| Compound | Symmetry | Functional | Average Zn-site bond length (6 nearest neighbors) [Å] |
|---|---|---|---|
| monoclinic BaSrZnLaTe4 | P2/m | r²SCAN | 3.105 |
| Zn5S2SeTe2 | C2/m | r²SCAN | 2.730 |